First-principles data

## Pt2Zr6C [P21/c, No. 14]
DFT-r2SCAN results
E_form: -0.75 eV atom⁻¹

## MnPb3Br8 [C222, No. 21]
r²SCAN+U+rVV10 results
average spin moment per Mn atom including induced moments: 5 μ_B